With r2SCAN meta-GGA, we obtain for Se substituting for Te (site 3 of 3) in La6GeTe5 [C2/m] (1 in 15) an energy of substitution of -0.6 eV. Calculations on AlPtLaSi$_2$(100) surface [I4mm, tetragonal] (10.9-Å-thick slab) with r2SCAN meta-GGA yield a surface energy γ of 1.1 J/m². Calculations on the (11-20) surface of La2CoSi [R3m] (4.0 Å film) with r2SCAN meta-GGA yield a mean nearest-neighbour distance of 2.360 Å, a slab thickness between the outermost nuclei of 2.589 Å and a minimum nearest-neighbour distance of 2.176 Å. Calculations on Rh$_3$V$_2$(001) surface [Immm, orthorhombic] (13.7-Å-thick slab) with r2SCAN+SOC yield a workfunction of 4.2 eV. With r2SCAN+D3(BJ), we obtain for MgKRbCl$_4$ [I4mm, tetragonal] a calculated largest energy gap near the Fermi level of 5.582 eV and a calculated energy gap between occupied and unoccupied states of 5.582 eV. Calculations on Cu3Au-type InNi$_3$ with PBEsol+DMFT yield a largest persistent d-electron local moment in the paramagnet of 0.194 μB and a largest instantaneous d-electron local moment of 0.998 μB. Calculations on the Bi$_{\mathrm{Ge}}^{0}$ defect (next to 3 S) in Ge$_2$Bi$_2$STe$_4$ [R3m, rhombohedral] (36 atoms per supercell, pure elements as reference) with r2SCAN+rVV10 yield a defect formation energy of -0.3 eV. Calculations on Mg3VRh4 [R-3m] with PET-OMat-S (machine-learned potential) (remark: without LO-TO splitting) yield a highest optical phonon frequency at Γ of 326 cm^-1. With HSE06+D3(BJ), we obtain for Sb substituting for S (site 1 of 5) in Mo4S5Se3 [P3m1] (6.67% Sb) (remark: doubtful: the k-mesh, or the interpolation on it, may be too coarse) a calculated energy gap between occupied and unoccupied states of 0.000 eV, a total magnetization of the cell of 1 μB and a largest local spin magnetic moment μ$_{spin}$ of 0.255 μB. With HISS+SOC, we obtain for CdBe$_4$Te$_5$ [I$\bar{4}$m2, tetragonal] a calculated E$_g$ of 2.4 eV. With PBEsol+DMFT, we obtain for AgCo$_3$ [Pmmn, orthorhombic] a largest persistent d-electron local moment in the paramagnet of 1.339 μB, a largest instantaneous d-electron local moment of 1.766 μB and a mass enhancement factor of 4.119. With HSE06 hybrid DFT, we obtain for Zn$_6$PbBeS$_8$ [Cm, monoclinic] an a of 25.56 Å, a b lattice parameter of 3.811 Å and a unit-cell parameter c of 6.811 Å. With rigid-ion Morse (force field), we obtain for rock-salt BaO [Fm-3m] a polycrystalline P-wave velocity of 3.969 km s⁻¹, a v$_t$ (polycrystal) of 2.186 km s⁻¹ and a Debye temperature from elastic wave velocities of 263.6 K. Experiment gives it a longitudinal speed of sound of 4.489 km/s (rock salt, 280 K, adiabatic, Hill average of single-crystal constants, ultrasonic pulse), a transverse speed of sound of 2.436 km/s (rock salt, single crystal, 298 K, Hill average from single-crystal constants, ultrasonic pulse) and a Debye temperature of 291.6 K (rock salt, 298 K, from elastic constants, Hill average of single-crystal constants). With MACE-MPA-0 (machine-learned potential), we obtain for the Ca$_{\mathrm{Cr}}$ defect in L12 Pt$_3$Cr [Pm$\bar{3}$m, cubic] (on 1 of 8 sublattice sites) an energy of substitution of -0.6 eV. Calculations on Co$_4$RuSi$_5$ [Cmmm, orthorhombic] with PET-OMat-S (machine-learned potential) yield a Debye temperature from elastic wave velocities of 400.9 K. With r2SCAN meta-GGA, we obtain for Ba2Rh3PdSb4 [C222] a DOS within ~0.4 eV of E$_F$ of 0.599 states/eV per atom.